Within ωB97M-V/C-PCM//B3LYP-D4, the aqueous oxidation of the Ge-Ge bond of Ge(OGeH3)3-GeH3 (a cluster model of germanium under its native oxide) by HO2⁻ (microsolvated by 3 additional H2O, c(etchant) = 1 mol/L, oxidation in multiple steps) (remark: this method missed its lab check; probably too high, as this functional overestimates saddles with a long O-O bond; ωB97M-V's barriers for Ge and SiGe are far above those from measured etch rates) is found to have a Gibbs energy barrier at 25 °C (largest rise from the reactants or any minimum reached first) of 71.8 kJ/mol and a log10 of the Eyring rate per bond in s⁻¹ (25 °C, 1 mol/L of etchant) of 0.2.
An O atom (bonded to 1 In, 2 Ga and 1 Zn; 3.49 Å from the defect) at interstitial H (charge -1; as H on metal; nearest metals Ga at 1.7 Å, Zn at 1.8 Å, Zn at 2.3 Å, Ga at 2.4 Å and Ga at 3.5 Å) in amorphous In-Ga-Zn-O (In:Ga:Zn = 1:1:2) was studied in DFT-r2SCAN (remark: such values missed their lab check; a learned potential made the glass; usually not the lowest form at this charge; the sign means little, as η is near 1), where its quadrupole coupling C_Q of ¹⁷O equals -2.03 MHz and its field-gradient asymmetry η equals 0.91.
Within DD-PBE0 on HSE06 geometries, the hydrogen-lanthanum pair (H(i)–La(Zr)) in zircon (ZrSiO4) (charge +1, spin 1/2, about C1 symmetry, nucleus: O with 1 Si at 1.67 Å and 2 Zr at 2.24 to 2.29 Å, 2.4 Å from the atom with the most spin) (remark: this charge is never the stable one) is found to have an isotropic ¹⁷O hyperfine coupling a of -47.8 MHz, an axial ¹⁷O hyperfine coupling b (A∥ = a + 2b) of -62.0 MHz, a quadrupole coupling eQVzz/h of ¹⁷O of -5.11 MHz and a net spin on the atom (in its Voronoi cell) of 0.379 electrons.
The hydrogen-vacancy pair (H(i)–Vac(O)) in ZrHfO4 (No. 7) (on the O sublattice with 2 Hf and 2 Zr neighbours, average bond length 2.19 Å, total magnetization 0 μB for q = -1 and 1 μB for q = -2, in a metastable structure at q = -2) was studied in DD-r2SCAN (remark: from an extrapolated curve; such values missed their lab check), where its relaxation energy (charge -2, from the geometry of charge -1) equals 0.75 eV and its Huang Rhys factor (charge -2, from the geometry of charge -1) equals 20.
An In atom (bonded to 5 O; to 4 O without the defect; 3.76 Å from the defect) at an O vacancy holding one H (charge -1; as H on metal; the missing O was bonded to 4 In; nearest metals In at 1.8 Å, In at 1.9 Å, In at 2.1 Å, In at 2.8 Å and Ga at 3.7 Å) in amorphous In-Ga-Zn oxide (In:Ga:Zn = 5:1:3) was studied in DFT-r2SCAN (remark: such values missed their lab check, which had only other elements; a learned potential made the glass; it may ionize in a larger cell; metals trap two of the electrons, and in HSE06 such forms are almost never as stable as charge +1), where its quadrupole coupling C_Q of ¹¹⁵In equals 199 MHz and its field-gradient asymmetry η equals 0.69.
Within DFT-PBEsol, lanthanum in an interstitial position in cubic Sc2O3 (No. 206) (at the energy minimum of the migration path) (remark: a rival form or path lies close; not checked against measurements) is found to have a lowest principal value of the elastic dipole (positive if it expands the crystal) (charge +3, Fermi level at the valence band top) of 20.6 eV, a middle principal value of the elastic dipole (positive if it expands the crystal) (charge +3, Fermi level at the valence band top) of 23.0 eV and a highest principal value of the elastic dipole (positive if it expands the crystal) (charge +3, Fermi level at the valence band top) of 23.0 eV.
One impact of a neutral 15 eV Ar atom on β-phase Si3N4(0001), clean and reconstructed (θ = 0°, aim point 0.1 Å from the topmost Si, impact parameter 0.10 Å to an Si 0.6 Å below the top and 1.66 Å to an N at the top, T = 0 K, depth positive below the host's top atom, negative above) was studied in r2SCAN molecular dynamics (remark: one trajectory, not a mean), where its kinetic energy of the slab (at 68 fs) equals 3.78 eV, its kinetic energy of the slab (at 87.8 fs) equals 3.82 eV, its kinetic energy of the slab (at 106.7 fs) equals 5.95 eV, its kinetic energy of the slab (at 125.1 fs) equals 5.48 eV and its kinetic energy of the slab (at 167.2 fs) equals 3.64 eV.
Within DFT-r2SCAN, interstitial chlorine (Cl(i)) diffusion in WN (No. 221) (Cl on the N site with that atom kicked out in the ground state, at the highest saddle point for 3D diffusion, where Cl has 3 N and 2 W neighbors) is found to have a vibrational energy ħω of Cl in the fixed host (lowest of three modes) of 33 meV, a vibrational energy ħω of Cl in the fixed host (middle of three modes) of 36 meV and a vibrational energy ħω of Cl in the fixed host (highest of three modes) of 44 meV.
Within DFT-r2SCAN, an In atom (with a share of the trapped electrons; neighbours O at 2.08, 2.16, 2.18 and 2.40 Å; nearest metal Ga at 2.95 Å; 1.98 Å from the defect) at an O vacancy (charge 0; the missing O was bonded to 2 In and 1 Ga; nearest metals Ga at 1.6 Å, In at 2.0 Å, In at 2.3 Å, In at 3.6 Å and In at 3.7 Å) in indium gallium oxide (amorphous, 1 In per 1 Ga) (remark: not checked against measurements; a learned potential made the glass; with the core hole its sign may differ) is found to have an initial-state In 1s binding-energy shift (relative to its element's mean in the defect-free film) of 0.67 eV and an initial-state In 1s binding-energy shift (relative to the same atom without the defect) of 0.38 eV.
Within DD-PBE0 on HSE06 geometries, the chromium-indium pair (Cr(i)–In(Si)) in Si (charge +1, spin 2, about Cs symmetry, nucleus: Si with 4 Si at 2.32 to 2.42 Å and 1 Cr at 2.52 Å, 2.52 Å from the atom with the most spin, mean of 2 alike) (remark: the isotropic part lacks core polarization) is found to have an isotropic ²⁹Si hyperfine coupling a of 7.04 MHz and an axial ²⁹Si hyperfine coupling b (A∥ = a + 2b) of 1.12 MHz.
An F atom (bonded to Cl) of intact adsorbed ClF3 on clean m-ZrO2(-111) (surface coverage 0.75 nm⁻²) was studied in PBEsol ΔSCF on r2SCAN+rVV10 geometries (remark: not checked against measurements; at best metastable, as a reacted form is lower; less sure, as electrons probably drifted into a level that the hole pulls down), where its core-level F 1s binding-energy shift (relative to F bonded to Cl in gaseous ClF3, 1.61 Å from its heavy neighbour) equals -5.28 eV.
Sc–O bond cleavage by HCl in the scandium silicate cluster model Sc(OH)2(H2O)-OSi(OH)3 in aqueous solution (3 additional H2O treated explicitly, pre-associated etchant at 1 mol dm⁻³, initial addition of the new group to the metal as an alternative to the lowest route found) was studied in LC-ωPBE-D3(BJ)/SMD//B3LYP-D4 (remark: this method missed its lab check; the metal has fewer neighbors than in many solids, so may react far more easily than its film; the metal may hold too few waters; ωB97M-V's barriers on metals are below measured ones; forms with a further bridge, which can be much lower, were left out), where its Gibbs energy barrier at 25 °C (largest rise from the reactants or any minimum reached first) equals 61.2 kJ/mol.
Within harmonic transition-state theory on RPBE//rev-vdW-DF2, the elementary step chd* → cyclo[CH2CHCHCHCHCH]* + H* on Rh(111) with coadsorbed PF3 at 3.0 per nm² (1.01 nm² cell, chd: 1,3-cyclohexadiene) (remark: any barrier to entering the layer is left out; the saddle is mainly another motion than the bond's breaking; may be too fast, as any rise to the separated fragments isn't counted) is found to have a log10 of the reaction probability per collision from the gas (300 °C, if the layer doesn't block it) of -8.6.
Within ωB97M-V//ωB97X-D3(BJ), gaseous Mn(OH)(hfac)⁺ (cation of: (hexafluoroacetylacetonato)(hydroxo)manganese) is found to have a ground-state spin multiplicity of 5.
Within HISS, an N vacancy with added 2 F near the interface of SiO2 on GaN(1-100) (0.5 Å into the GaN from interface 1) (remark: one site in one model; the defect moves or rebonds away from this site; includes a wider rearrangement of the stack; not checked against measurements) is found to have a binding energy (positive if bound) relative to 2 free F atoms (Fermi level at the VBM of GaN) of 5.77 eV and a binding energy (positive if bound) relative to 2 free F atoms (Fermi level at mid-gap of GaN) of 9.83 eV.
An O atom (neighbours Ga at 1.81 Å (which has 4 O), Ga at 1.83 Å (4 O)) in amorphous Ga2O3 (a-Ga2O3) (no defects, quench #5, broadening = 1 eV, energy calibrated to expt. ZnO peak) was studied in LAK with a full core hole on r2SCAN geometries (remark: not checked against measurements; a learned potential made the glass), where its peak cross-section of the O K-edge absorption (1st of 3 peaks) equals 1.29 Mb, its peak cross-section of the O K-edge absorption (2nd of 3 peaks) equals 0.63 Mb and its peak cross-section of the O K-edge absorption (3rd of 3 peaks) equals 0.39 Mb.